As2SSe2 (space group #166), +3% biaxial strain parallel to (0001), zero out-of-plane strain by vdW-DF-cx => E(ε) − E(0) 17.72 meV per atom, average of the two in-plane principal stresses (tension taken as positive) 4.003 GPa